DFT results

Within HSE06, Rb7CaSbTe3 (Immm, orthorhombic) is found to have a calculated minimum vertical gap between the valence and conduction bands of 1.41 eV and a calculated Eg (with SOC) of 1.33 eV.

Cu27Se16 (Pmm2, orthorhombic) was studied in r2SCAN, where its formation enthalpy equals -0.15 eV per atom.

Within r2SCAN, magnesium germanium diphosphide (P4_12_12, tetragonal) is found to have a formation enthalpy of -0.33 eV per atom.

Within HSE06, Cs2TeBr2F4 (P-1, triclinic) is found to have a calculated bandgap energy of 4.04 eV.

Hf9C4N6 (P-1, triclinic) (temperature: 1600) was studied in PET-MAD, by classical dynamics, where its mean linear thermal expansion coefficient from 300 to 1600 K by molecular dynamics with a universal interatomic potential equals 8.5 10⁻⁶/K.

titanium monoantimonide (P2_13, cubic) was studied in r2SCAN, where its G equals 58 GPa and its E equals 148 GPa.

Within r2SCAN, AuTaWO6 (C222_1, orthorhombic) is found to have a G of 40 GPa and an E of 110 GPa.

Within r2SCAN, the (211) surface of Nb9O (Im-3m) is found to have a surface formation energy of 2.32 J/m².

Sn12Ge11TeO48 (P1, triclinic) was studied in B3LYP, where its formation enthalpy equals -1.56 eV per atom.

In experiments on GaN (P63mc), the density is 6.15 g/cm³ (wurtzite, 300 K) and the cohesive energy is 4.48 eV per atom (wurtzite). gallium mononitride was studied in r2SCAN, where its density equals 6.09 g/cm^3 and its atomisation energy per atom equals 4.44 eV per atom.

The (0001) surface of KZr2Pt3As3 (P3m1) was studied in r2SCAN, where its surface formation energy equals 0.50 J/m².

When BaCl2 (Pnma) is measured, the cohesive energy is 1282 kJ/mol, or 4.429 eV per atom (298 K, standard enthalpy of atomisation). When BaCl2 (α, Pnma) is measured, the density is 3.86 g/cm³. cubic barium dichloride (Fm-3m, cubic) was studied in r2SCAN+rVV10, where its density equals 3.57 g/cm^3, its E_hull (compound itself excluded from the hull) equals 15 meV per atom and its atomisation energy per atom equals 4.61 eV per atom.

Within the study of doping limits (r2SCAN+rVV10, against HSE06's band edges), WSi2N4 (P6_3/mmc, hexagonal) is found to have a p-type doping limit relative to the valence band maximum of -1.65 eV and an EC − EF at the n-type doping limit of -0.10 eV.

The (20-25) surface of La2Pt6Si (R-3m) was studied in LDA, where its surface formation energy equals 1.59 J/m².

Within r2SCAN, LaHfF7 (P2_1/c, monoclinic) is found to have a bulk modulus K of 38 GPa.

NaLi5MgTe4 (Pmmn, orthorhombic) was studied in r2SCAN, where its electron density-of-states effective mass equals 0.59 m_0, its hole DOS mass equals 2.29 m_0, its average effective mass of holes with the r²SCAN functional equals 1.15 m_0, its minimum interband spacing to the next-higher band over near-edge electron states equals 0.00 eV, its effective electron mass mn* in the direction of lowest mass equals 0.38 m_0 and its electron effective mass in the heaviest direction equals 0.43 m_0.